At the rev-vdW-DF2 level, the band of the symmetric C-H stretch of CH3 bonded to Si (3 modes per cell) at the reacting site before the step O-SiMe3* + ZrCp(NMe2)3 → O-Zr(C5H5)(NMe2)2* + SiMe3(NMe2) (earlier: SiMe3(NMe2) binds at O-H and loses NMe2 as HNMe2) on (101) surface of α-cristobalite SiO2 with 4.9 Q³ silanols/nm² (1.6 nm² cell) (remark: not checked against measurements) shows an IR intensity per cell with the field normal to the surface of 2.5 km/mol.